Computed values

one H atom filling a single Ta vacancy 4.2 Å beneath the Si-terminated (10-12) facet of TaSi2, H sits at the side of the vacancy, whose formation is included
functional: BEEF-vdW on rescaled rev-vdW-DF2 geometries
remark: the same calculation in rev-vdW-DF2 missed its lab check on pure metals
H-for-Ta substitution energy vs. ½ H2(g) and bulk Ta: 4.28 eV

Zn in place of one Al atom in the top plane of the Al-terminated NiAl(100) surface
functional: RPBE on rescaled rev-vdW-DF2 geometries
remark: the same calculation in rev-vdW-DF2 missed its lab check on pure metals; the clean slab may be magnetic
ΔE_sub (Zn from Zn(s), Al to Al(s)): 0.03 eV

Nb_Ti substitutional defect in amorphous TiSi, mean over sites
functional: DFT (r2SCAN)
remark: not checked against measurements; a learned potential made the glass
E_f of the substitutional defect relative to bulk Nb and bulk Ti: 0.29 eV

Br in place of one Mo atom 1.7 Å below the Si-terminated hexagonal MoSi2(10-11) surface, Br relaxes off the site
functional: r²SCAN+rVV10 on rescaled rev-vdW-DF2 geometries
remark: the same calculation in rev-vdW-DF2 missed its lab check on pure metals; a host atom moved far off its site; metastable, as a structure with a displaced host atom lies lower
substitution energy of Br for Mo (Br referenced to gas-phase HBr minus ½ H2, Mo to solid Mo): 1.80 eV

Na_Ni substitutional defect in amorphous Ni50Zr50, mean over sites
functional: PBEsol on r²SCAN geometries
remark: not checked against measurements; a learned potential made the glass; only 2 sites gave a value
E_f of the substitutional defect relative to bulk Na and bulk Ni: 3.36 eV

single scandium atom in place of N in the top plane of the TiN (100) surface, Sc relaxes off the site
functional: r²SCAN+rVV10 on rescaled rev-vdW-DF2 geometries
remark: the same calculation in rev-vdW-DF2 missed its lab check on pure metals; magnetic, but relaxed without spin; metastable, as the impurity lies lower away from the site
ΔE_sub for Sc replacing N, bulk Sc and gas-phase NH3 − 3/2 H2 references: 4.44 eV
E_seg (vs. equivalent site 4.3 Å deep, negative when this site is preferred): -6.16 eV

one Hf atom filling a single Si vacancy 0.4 Å beneath the Sc-terminated (010) facet of ScSi, axes c < a < b
functional: r²SCAN+rVV10 on rescaled rev-vdW-DF2 geometries
remark: the same calculation in rev-vdW-DF2 missed its lab check on pure metals; run without spin, though it may be magnetic
ΔE_sub (Hf from Hf(s), Si to Si(s)): 3.52 eV

Zr_Nb substitutional defect in amorphous Ni60Nb40, mean over sites
functional: PBEsol on r²SCAN geometries
remark: not checked against measurements; a learned potential made the glass; only 2 sites gave a value
E_f of the substitutional defect relative to bulk Zr and bulk Nb: -0.43 eV

one tantalum atom incorporated on the silicon sublattice of CoSi2 at 3.8 Å below the Co/Si-terminated (110) face
functional: BEEF-vdW on rescaled rev-vdW-DF2 geometries
remark: the same calculation in rev-vdW-DF2 missed its lab check on pure metals
ΔE_sub (Ta from Ta(s), Si to Si(s)): 0.54 eV

Ge_Ta substitutional defect in amorphous Ta4N, mean over sites
functional: RPBE on r²SCAN geometries
remark: not checked against measurements; a learned potential made the glass
E_f of the substitutional defect relative to bulk Ge and bulk Ta: 0.54 eV

Ir in place of one Rh atom 1.2 Å below the Rh(110) surface
functional: BEEF-vdW on rescaled rev-vdW-DF2 geometries
remark: the same calculation in rev-vdW-DF2 missed its lab check on pure metals
ΔE_sub (Ir from Ir(s), Rh to Rh(s)): -0.07 eV
E_seg (vs. equivalent site 5.2 Å deep, negative when this site is preferred): -0.03 eV

H in place of one Al atom 1.1 Å below the Al-terminated Al3Ti(110) surface, H sits at the side of the vacancy, whose formation is included
functional: rev-vdW-DF2
remark: this method missed its lab check on pure metals
H-for-Al substitution energy vs. ½ H2(g) and bulk Al: 1.69 eV
E_seg (vs. equivalent site 4.0 Å deep, negative when this site is preferred): -0.27 eV